With scalar-relativistic r2SCAN, we obtain for the Rb + Tc system (two neutral atoms in free space) (lowest electronic state found, positive if the Tc end is positive) an electric dipole moment at an internuclear distance of 0.3 Å of -2.12 D, an electric dipole moment at an internuclear distance of 0.4 Å of 3.94 D, an electric dipole moment at an internuclear distance of 0.45 Å of -1.19 D, an electric dipole moment at an internuclear distance of 0.5 Å of -1.00 D, an electric dipole moment at an internuclear distance of 0.6 Å of -1.02 D and an electric dipole moment at an internuclear distance of 0.7 Å of -1.28 D. Calculations on an isolated pair of neutral B and Lu atoms (lowest electronic state found, positive if the Lu end is positive) with scalar-relativistic r2SCAN yield an electric dipole moment at an internuclear distance of 0.15 Å of -0.02 D, an electric dipole moment at an internuclear distance of 0.2 Å of -0.01 D, an electric dipole moment at an internuclear distance of 0.25 Å of -0.23 D, an electric dipole moment at an internuclear distance of 0.3 Å of -0.15 D, an electric dipole moment at an internuclear distance of 0.35 Å of 0.38 D and an electric dipole moment at an internuclear distance of 0.4 Å of 0.48 D. Calculations on the Mg + Pt system (two neutral atoms in free space) (lowest electronic state found, positive if the Pt end is positive) with scalar-relativistic r2SCAN yield an electric dipole moment at an internuclear distance of 2 Å of -3.67 D and an electric dipole moment at an internuclear distance of 2.2 Å of -3.24 D. Calculations on gaseous Mo(C2H5)Cp(CO)2 with ωB97X-D3(BJ) yield a permanent electric dipole moment (μ) of 3.97 D. With rev-vdW-DF2, we obtain for gaseous NbOCl3 (from the crystal with space group P-421m, 4 formula units per primitive cell) a net dipole moment of 1.25 D and a lowest harmonic vibrational frequency of 102 1/cm. With ωB97X-D3(BJ), we obtain for gaseous RuH(chd)I(CO)2 (chd: 1,3-cyclohexadiene) (remark: a species has a lower, rearranged form) a permanent electric dipole moment (μ) of 5.53 D. With ωB97X-D3(BJ), we obtain for gaseous MoH(CH2CHCH2)(CO)2 a permanent electric dipole moment (μ) of 4.29 D. Calculations on gaseous WCl4 (name: tungsten tetrachloride) with ωB97M-V without VV10//ωB97X-D3(BJ) yield a magnitude of the dipole moment of 0.00 D. With scalar-relativistic r2SCAN, we obtain for the Y + La system (two neutral atoms in free space) (lowest electronic state found, positive if the La end is positive) an electric dipole moment at an internuclear distance of 0.35 Å of -2.78 D, an electric dipole moment at an internuclear distance of 0.4 Å of -3.28 D, an electric dipole moment at an internuclear distance of 0.45 Å of -3.01 D, an electric dipole moment at an internuclear distance of 0.5 Å of -1.72 D, an electric dipole moment at an internuclear distance of 0.6 Å of -1.29 D and an electric dipole moment at an internuclear distance of 0.7 Å of -1.53 D. Calculations on the O + Ne system (two neutral atoms in free space) (lowest electronic state found, positive if the Ne end is positive) with scalar-relativistic r2SCAN yield an electric dipole moment at an internuclear distance of 2.2 Å of 0.17 D, an electric dipole moment at an internuclear distance of 2.4 Å of 0.09 D and an electric dipole moment at an internuclear distance of 2.6 Å of 0.05 D. Calculations on gaseous As2H4 (name: diarsane) with ωB97M-V without VV10//ωB97X-D3(BJ) yield a magnitude of the dipole moment of 0.00 D. With scalar-relativistic r2SCAN, we obtain for the I + Tl system (two neutral atoms in free space) (lowest electronic state found, positive if the Tl end is positive) an electric dipole moment at an internuclear distance of 0.4 Å of -2.12 D, an electric dipole moment at an internuclear distance of 0.45 Å of -2.40 D, an electric dipole moment at an internuclear distance of 0.5 Å of 0.19 D, an electric dipole moment at an internuclear distance of 0.6 Å of -0.88 D, an electric dipole moment at an internuclear distance of 0.7 Å of -0.75 D and an electric dipole moment at an internuclear distance of 0.8 Å of 1.43 D.